Simulation summary

With HSE06+D3(BJ), we obtain for ordered LiCl₀.₂₅I₀.₇₅ (space group Cm) (at 0.5 GPa) a theoretical lowest direct bandgap of 5.287 eV.
With GW (G0W0 from PBE), we obtain for tetragonal barium titanate (space group P4mm) (on the lattice of PbTiO3) a theoretical lowest direct bandgap of 4.171 eV. As measured, unstrained BaTiO3 (tetragonal, P4mm) has a smallest direct gap of 3.13 eV (single crystal, 298 K, from k^2 extrapolation, optical absorption edge).
Calculations on Ba₄Zn₂AsPBi₂ (space group Cm) with HSE06@PBE yield a theoretical lowest direct bandgap of 0.869 eV.
Calculations on hexagonal cadmium sulfide with B3LYP yield a theoretical lowest direct bandgap of 2.398 eV. In experiments on it, the band gap is 2.4 eV (greenockite).
Calculations on ZrSiO₄ (zirconium silicate) (space group F-43m) (-0.5% biaxial strain in the (110) plane) with B3LYP yield a theoretical lowest direct bandgap of 6.664 eV.
With optB86b-vdW, we obtain for the lead zirconium titanium oxide Pb₃Zr₂TiO₉ (space group Pm) (+2% biaxial strain in the (001) plane) a theoretical lowest direct bandgap of 2.687 eV.
With PBE0@PBE, we obtain for the yttrium lutetium oxide YLuO₃ (space group P6₃/mmc) (-2.4% uniaxial strain along [0001]) a theoretical lowest direct bandgap of 5.759 eV.
Calculations on the rubidium sodium oxide RbNaO (space group P4/nmm) with HSE06 yield a theoretical lowest direct bandgap of 2.151 eV.